Compound  Symmetry  Theory  Theoretical E_gap [eV]
antimony(V) selenide (Sb2Se5)  Fdd2  DFT-HSE06  1.85
Br5ClCs2Pb  I4mm  DFT-r2SCAN  0.69